Calculated properties

α-Al₂O₃ with a hydroxylated (0001) facet carrying terminal OH at 5.1 nm⁻² and bridged OH at 5.1 nm⁻², C atom (in C2H8N, which has no bond to the surface; bonded to 3 H and N; one of 2 alike) of reacted HNMe2 (turned into C2H8N (with H from the slab, with no bond to the surface)), surface coverage 0.73 nm⁻²; PBEsol ΔSCF on r2SCAN+rVV10 geometries (remark: not checked against measurements; other products may be lower); core-level shift of C 1s, referenced to C bonded to 3 H and N in isolated gas-phase HNMe2 1.01 eV
a-SiO₂ (4.1 OH/nm²), C atom (in C5H13O2Si; bonded to 3 H and O; one of 2 alike) of the adsorbed product of the step O-H* + Si(nPr)(OMe)3 → O-Si(nPr)(OMe)2* + MeOH, surface coverage 0.69 nm⁻²; PBEsol ΔSCF on r2SCAN+rVV10 geometries (remark: not checked against measurements; one small patch, and a learned potential made the glass; the surface is metastable, as it has a lower form; the product may have lower forms); core-level C 1s binding-energy shift (relative to C bonded to 3 H and O in gaseous Si(nPr)(OMe)3, a mean over 3 such atoms) 0.32 eV
hydroxylated monoclinic HfO₂(1̄11) slab carrying 2.3 terminal OH groups, 2.3 bridging OH groups and 2.3 H₂O molecules per square nanometer of surface, C atom (bonded to O and 2 C) of intact adsorbed hexafluoroacetylacetone (enol), surface coverage 0.76 nm⁻²; PBEsol ΔSCF on r2SCAN+rVV10 geometries (remark: not checked against measurements; at best metastable, as a reacted form is lower; a bond of the surface opens); XPS chemical shift of C 1s referenced to C bound to O and 2 C in gaseous Hhfac, with bond lengths to heavy atoms of 1.23, 1.43 and 1.54 Å -2.56 eV